Simulation summary

PBEsol predicts that planar-constrained hexagonal h-AlN with 16.7% of the cations replaced by B (+1% biaxial strain relative to the wurtzite phase's (0001) plane, one Al40B8N48 SQS cell) (remark: not checked against measurements) has a unit-cell edge length a of 3.055 Å and a lattice constant c of 4.661 Å.

RPBE//rev-vdW-DF2 gives the (213) surface of VAl3 [I4/mmm] (outer planes as cut: Al/V/Al/Al at depths of 0.0/0.4/0.7/1.1 Å, axes: 3.8 × 3.8 × 8.3 Å) (remark: not checked against measurements) an electron work function of 4.14 eV.